Calculated properties

ωB97X-D3(BJ) predicts that the reactant adduct of the vapor-phase abstraction step MoO2F2 + SiH3 → MoO2F + SiH3F (doublet state) has a length of the Mo–F bond that is cleaved in the reaction of 1.88 Å, a MBO(Mo–F) for the bond broken during the reaction of 0.78, a Si-F internuclear distance for the bond formed in going from reactants to products of 2.91 Å and a Mayer bond order of the new Si–F bond made by the reaction of 0.00.